First-principles data

Crystal  Case  Method  Remark  ΔE_B(Ga 1s, initial state) with respect to the pristine-film Ga average [eV]  Ga 1s binding energy shift in the initial-state approximation, relative to the same atom without the defect [eV]
a-InGaZnO4 (cooling rate 3 K/ps)  Ga atom (bonded to 4 O; 3.91 Å from the defect) at an O vacancy holding two H (charge +2; as one H on metal and a hydroxyl; the missing O was bonded to 2 In and 1 Ga; nearest metals Ga at 1.9 Å, In at 2.0 Å, In at 2.3 Å, Ga at 3.3 Å and Zn at 3.6 Å)  DFT-r2SCAN  not checked against measurements; a learned potential made the glass; without the cell's charged background, about 0.2 eV higher per unit of positive charge; with the core hole its sign may differ  -0.02  0.05
Ga2O3 (amorphous)  Ga atom (bonded to 5 O; 3.35 Å from the defect) at interstitial H (charge +1; as a hydroxyl; nearest metals Ga at 2.4 Å, Ga at 2.6 Å, Ga at 2.6 Å, Ga at 3.1 Å and Ga at 3.4 Å)  DFT-r2SCAN  not checked against measurements; a learned potential made the glass; includes a lasting rearrangement of the glass; without the cell's charged background, about 0.2 eV higher per unit of positive charge; with the core hole its sign may differ  -0.15  0.02
amorphous In-Ga oxide (In:Ga = 3:1)  Ga atom (neighbours O at 1.80, 1.85, 1.88 and 1.89 Å; nearest metal In at 2.96 Å; 2.99 Å from the defect) at an O vacancy (charge +2; the missing O was bonded to 2 In and 1 Ga; nearest metals In at 2.4 Å, In at 2.5 Å, Ga at 3.0 Å, In at 3.2 Å and Ga at 3.4 Å)  DFT-r2SCAN  not checked against measurements; a learned potential made the glass; without the cell's charged background, about 0.2 eV higher per unit of positive charge; with the core hole its sign may differ  0.15  0.52